First-principles data

transition-state theory on rev-vdW-DF2//r2SCAN+rVV10 run on W(110), with half a layer of O in threefold hollows (2×1), Mo(CO)6 adsorbed, 1.13 nm² cell, gas at 10 Pa (remark: not checked against measurements; a bond of the adsorbed molecule is much longer than in the gas) finished: log10 of the equilibrium fractional coverage by the intact molecule, ignoring reactions (250 °C) = -8.2
transition-state theory on r2SCAN+rVV10 run on model native oxide of Mo: a-MoO3, 4.1 OH nm⁻², reaction Ru(tmm)(CO)3 → Ru(tmm)(CO)2* + CO (Ru(tmm)(CO)3 = tricarbonyl(trimethylenemethane)ruthenium) at a full inhibitor layer of bis(dimethylamino)dimethylsilane (bound by SiMe2(NMe2)2 + H* → SiC4H12N* + C2H7N; 2.0 per nm²), less one molecule per cell,, surface cell area 1.46 nm², p = 10 Pa (remark: not checked against measurements; an unconfirmed saddle; one patch of a glass that a learned potential made; with estimated vibrations) finished: log10 of the net rate per site in s⁻¹, ignoring competing reactions (150 °C) = -12.2, log10 of the net rate per site in s⁻¹, ignoring competing reactions (250 °C) = -9.8, log10 of the net rate per site in s⁻¹, ignoring competing reactions (350 °C) = -8.2